r2SCAN gives V₆IrSn (Pm3̄, No. 200) a plasma energy of 2.71 eV, a r.m.s. Fermi speed of 2.07 ×10⁵ m/s and a figure of merit ρ0λ of 15.3 ×10⁻¹⁶ Ω m².
r2SCAN gives YMnCoC₂ (I4̄m2, No. 119) a plasma energy of 2.71 eV, a r.m.s. Fermi speed of 2.67 ×10⁵ m/s, a figure of merit ρ0λ of 19.2 ×10⁻¹⁶ Ω m², a smallest principal plasma frequency of 2.45 eV, a largest intraband plasma frequency of 2.84 eV and a resistivity–mean free path product along the best axis of 18.5 ×10⁻¹⁶ Ω m².
r2SCAN gives NiRu₃P₄ (Pm, No. 6) a plasma energy of 2.97 eV, a r.m.s. Fermi speed of 4.06 ×10⁵ m/s, a figure of merit ρ0λ of 24.3 ×10⁻¹⁶ Ω m², a smallest principal plasma frequency of 2.40 eV, a largest intraband plasma frequency of 3.64 eV and a resistivity–mean free path product along the best axis of 14.3 ×10⁻¹⁶ Ω m².
r2SCAN predicts that W₂AlSi₃ (P4mm, No. 99) has a plasma energy of 3.57 eV, a r.m.s. Fermi speed of 4.57 ×10⁵ m/s, a figure of merit ρ0λ of 18.4 ×10⁻¹⁶ Ω m², a smallest principal plasma frequency of 2.28 eV, a largest intraband plasma frequency of 4.06 eV and a resistivity–mean free path product along the best axis of 14.4 ×10⁻¹⁶ Ω m².